Calculated properties

1. Br2CaPbTe (No. 10): r2SCAN+rVV10 mean distance from Pb to its 6 nearest neighbours 3.141 Å, mean distance from Ca to its 6 nearest neighbours 3.049 Å
2. O12PbSe4Sn (No. 2): r2SCAN mean distance from Pb to its 6 nearest neighbours 2.168 Å